Computed values

Q: What does PBE0-D3(BJ)//ωB97X-D3(BJ) give for the gas-phase dissociative electron attachment e⁻ + MoO(NH2)2 → Mo(NH2)2⁻ + O (remark: not checked against measurements; a ground state's spin is unsure)?
A: The thermochemical threshold E$_{th}$(0 K) is 5.92 eV.

Task: estimate the r2SCAN-D4//ωB97X-D3(BJ) result for the gas-phase dissociative electron attachment e⁻ + Zr(NMe2)3 → Zr(NMe2)2 + NMe2⁻ (remark: not checked against measurements; a ground state's spin is unsure).
Answer: thermochemical threshold E$_{th}$(0 K) 3.31 eV

Q: What does CCSD(T)//ωB97X-D3(BJ) give for the gas-phase dissociative ionization e⁻ + InMe2(SMe) → InMe(SMe) + CH3⁺ + 2 e⁻ (remark: not checked against measurements)?
A: The thermochemical threshold E$_{th}$(0 K) is 12.49 eV.

Q: What does CCSD(T)//ωB97X-D3(BJ) give for the gas-phase ion-pair formation e⁻ + nBuSH → CH3CH2CH2CH2S⁺ (rearranged) + H⁻ + e⁻ (parent molecule: 1-butanethiol) (remark: not checked against measurements)?
A: The thermochemical threshold E$_{th}$(0 K) is 9.14 eV.

Q: What does PBE0-D3(BJ)//ωB97X-D3(BJ) give for the gas-phase dissociative electron attachment e⁻ + Ga(OMe) → Ga⁻ + OCH3 (remark: not checked against measurements; an atom's spin-orbit lowering may be too small)?
A: The thermochemical threshold E$_{th}$(0 K) is 3.56 eV.

Q: What does r2SCAN-D4//ωB97X-D3(BJ) give for the gas-phase dissociative electron attachment e⁻ + SiHCl3 → SiCl3⁻ + H (remark: not checked against measurements)?
A: The thermochemical threshold E$_{th}$(0 K) is 0.99 eV.

Task: estimate the PBE0-D3(BJ)//ωB97X-D3(BJ) result for the gas-phase dissociative electron attachment e⁻ + RuBr(CO)3 → Ru(CO)3 + Br⁻ (remark: not checked against measurements).
Answer: thermochemical threshold E$_{th}$(0 K) -0.20 eV

Task: estimate the CCSD(T)//ωB97X-D3(BJ) result for the gas-phase electron-impact dissociative ionization Ni(OH) + e⁻ → Ni⁺ + OH + 2e⁻ (remark: not checked against measurements; spin-contaminated).
Answer: thermochemical threshold E$_{th}$(0 K) 11.04 eV

Q: What does PBE0-D3(BJ)//ωB97X-D3(BJ) give for the gas-phase dissociative ionization e⁻ + SnCl2(OH)2 → SnCl(OH)2⁺ + Cl + 2 e⁻ (remark: not checked against measurements)?
A: The thermochemical threshold E$_{th}$(0 K) is 11.89 eV.

Task: estimate the B2GP-PLYP-D3(BJ)//ωB97X-D3(BJ) result for the gas-phase dissociative electron attachment e⁻ + CH2OH → HOCH + H⁻ (parent molecule: hydroxymethyl radical) (remark: not checked against measurements).
Answer: thermochemical threshold E$_{th}$(0 K) 3.03 eV

Q: What does ωB97M-V//ωB97X-D3(BJ) give for the gas-phase ion-pair formation e⁻ + HfCp2Me2 → HfCpMe2⁺ + Cp⁻ + e⁻ (remark: not checked against measurements)?
A: The thermochemical threshold E$_{th}$(0 K) is 8.68 eV.

Q: What does r2SCAN-D4//ωB97X-D3(BJ) give for the reaction RuH(PF$_{3}$)$_{2}$(g) + e⁻ → Ru(PF$_{3}$)$_{2}$(g) + H⁻(g) (remark: not checked against measurements; a ground state's spin is unsure)?
A: The thermochemical threshold E$_{th}$(0 K) is 2.16 eV.

Task: estimate the PBE0-D3(BJ)//ωB97X-D3(BJ) result for the gas-phase dissociative electron attachment e⁻ + Ir(C5Me5)(C2H4)2 → Ir(C2H4)2 + C5Me5⁻ (remark: not checked against measurements).
Answer: thermochemical threshold E$_{th}$(0 K) 2.63 eV

Q: What does B2GP-PLYP-D3(BJ)//ωB97X-D3(BJ) give for the gas-phase dissociative electron attachment e⁻ + ReF6 → ReF5 + F⁻ (remark: not checked against measurements)?
A: The thermochemical threshold E$_{th}$(0 K) is 0.61 eV.

Q: What does r2SCAN-D4//ωB97X-D3(BJ) give for the gas-phase ion-pair formation e⁻ + ZnCl(hmds) → Zn(hmds)⁺ + Cl⁻ + e⁻ (hmds: bis(trimethylsilyl)amido) (remark: not checked against measurements)?
A: The thermochemical threshold E$_{th}$(0 K) is 8.32 eV.

Task: estimate the B2GP-PLYP-D3(BJ)//ωB97X-D3(BJ) result for the reaction SiFCl$_{2}$I(g) + e⁻ → SiCl$_{2}$I(g) + F⁻(g) (remark: not checked against measurements).
Answer: thermochemical threshold E$_{th}$(0 K) 3.01 eV